compound, symmetry, case, functional, remark, result, experimental value
SnGe3, Pmn21, "P substituting for Ge (site 3 of 6), 8.33% P", DFT (PBEsol), -, calculated gap between the highest occupied and lowest unoccupied levels 0.000 eV, -
PbSn3O4, -, "point defect Cu_Pb in a sheet, 1 of 4 replaced", revPBE+D3, doubtful, total magnetic moment per cell 1 μ_B, -
AgTa2Sb3, #115, -, r2SCAN meta-GGA, -, DOS within ~0.4 eV of E_F 0.472 states/eV per atom, -
Ge5SiN8, #166, "point defect Va_N[0] (next to 3 Ge and 1 Si), 28-atom simulation cell, with respect to the elemental phases", DFT (PBE), doubtful: it includes the strain energy of another functional's geometry, formation enthalpy 2.11 eV, -
Pt3SSe5, P3m1, -, PBE+D3(BJ), -, DOS within ~0.4 eV of E_F 0.242 states/eV per atom, -
As2Se3 (diarsenic triselenide), #14, -, HSE06@PBE, -, calculated min. direct gap 1.819 eV, "As2Se3 (phase not stated): smallest direct gap 2.0 eV (single crystal, 300 K, optical absorption)"
Cu2Sb, -, "(001) film, about 12 Å thick", vdW-DF-cx, -, calculated band gap E_g 0.00 eV, -
Na2LiCo3O6, #12, -, DFT (PBE), -, isotropic shear modulus μ (Hill approximation) 85.33 GPa; aggregate Young's modulus Y (VRH) 213.0 GPa; VRH Poisson's ratio 0.248; longitudinal acoustic velocity (polycrystalline average) 7.229 km/s; polycrystalline shear wave velocity 4.183 km/s, -
SnGe2SeTe2, #156, -, DFT (PBE), -, lattice parameter along the a axis 4.237 Å; cell parameter along the c axis 10.97 Å; density ρ 5.821 g cm⁻³; ⟨d_NN⟩ 2.855 Å; average nearest-neighbor distance around Se (CN = 6) 3.008 Å, -
InGaTe2, #186, "free-standing 2D crystal, 3-layer", HSE03, doubtful, electron affinity (EA) 3.99 eV, -
K2ZnCdO3, #4, -, PBE+D3(BJ), -, cell volume per atom 16.8 A^3/atom, -
Mg4SiGe, #123, "(101) surface plane, film thickness 7.2 Å", MACE-MPA-0+D3(BJ) (machine-learned potential), -, E_surf 0.92 J/m2, -
MnBi (manganese bismuthide), #194, "(11-20) surface plane, film thickness 8.6 Å", DFT-LDA, -, DOS within ~0.4 eV of E_F 0.765 states/eV per atom; spin polarization near E_F -19.38 %; maximum site-projected spin moment 3.558 μ_B, -
SnBiSbTe4, R3m, -, PET-MAD-S 1.6 (machine-learned potential), doubtful: it includes the strain energy of another functional's geometry, heat of formation -0.23 eV atom⁻¹, -
omega-Zr, P6/mmm, "(0001) surface, 5.2 Å film", DFT (PBE), -, DOS within ~0.2 eV of E_F 1.476 states/eV per atom, -
BaPbS2O6, #11, -, SevenNet-l3i5 (machine-learned potential), -, heat of formation -1.75 eV atom⁻¹, -
FePd (iron palladium), #194, -, DFT (PBEsol), -, bulk modulus B 193 GPa, -
TaWMoS6, -, "point defect Br_S (next to 1 Ta and 2 W) in a sheet, 1 of 30 replaced", r2SCAN meta-GGA, doubtful, WF 5.86 eV, -
L21 NbRu2Al, -, "(110) surface plane, film thickness 4.3 Å", DFT (PBEsol), -, E_surf 2.67 J/m2, -
CsBSe3, #14, "(001) surface plane, film thickness 5.9 Å", PET-OMAD-S (machine-learned potential), -, E_surf 0.23 J/m2, -
double perovskite Ba2LiOsO6, -, -, r2SCAN meta-GGA, doubtful, DOS within ~0.4 eV of E_F 0.326 states/eV per atom; spin polarization near E_F 80.60 %, -
Au2CuSn3, #36, "point defect As_Sn (next to 4 Au and 2 Cu), 8.33% As-doped", DFT-LDA, -, "lattice parameter along the a axis 4.197 Å; b 22.06 Å; cell parameter along the c axis 5.290 Å; doped-site bond distance d_avg, averaged over the 6 nearest neighbours 2.724 Å; relative variation of the volume per atom -1.016 %", -
YAl3N4, #47, -, PBE+D2, -, heat of formation -1.19 eV atom⁻¹, -
Cs2Pb2Cl3Br3, #38, -, PW91, -, CBM effective mass 0.25 m₀, -
Al7Ga2P3As6, #8, -, PET-MAD-S 1.6 (machine-learned potential), -, heat of formation -0.60 eV atom⁻¹, -
stishovite (SiO2), P42/mnm, "P substituting for O, 1 in 16", DFT (PBEsol), -, calculated gap between the highest occupied and lowest unoccupied levels 0.660 eV, -
ZnAl2, #164, "point defect In_Al (next to 12 Al), 1 of 16 replaced", DFT (PBEsol), -, DOS within ~0.4 eV of E_F 0.381 states/eV per atom, -
CoNiAl2, #123, "(110) surface plane, film thickness 6.1 Å", DFT (PBE), -, DOS within ~0.2 eV of E_F 0.572 states/eV per atom; spin polarization near E_F 5.00 %; maximum site-projected spin moment 0.305 μ_B, -
Al3NPSb, #8, "(010) surface plane, film thickness 5.4 Å", PET-OMAD-S (machine-learned potential), -, E_surf 0.78 J/m2, -
ReRu, R-3m, -, DFT (PBEsol), -, cell volume per atom 14.0 A^3/atom, -
PdGe (palladium monogermanide), -, "(001) slab, thickness ≈ 10 Å", WC, -, DOS within ~0.2 eV of E_F 0.520 states/eV per atom, -
ZnSnO3 (zinc tin trioxide), #72, -, MACE-MPA-0 (machine-learned potential), -, heat of formation -1.49 eV atom⁻¹, -